Computed values

Within r²SCAN+rVV10, β-Si3N4(0001) with 6.0 OH and 6.0 NH per nm², after adsorbing 1.3 HCl per nm² (1.50 nm² cell) (remark: a rebuilt layer, which a real surface needn't reach; from a provisional projection; the starting surface has a lower form) is found to have an average Cl–Si ICOHP of added Cl bonded to 1 Si of -7.77 eV and a mean ICOBI per Cl–Si bond, added Cl with 1 Si neighbours of 0.86.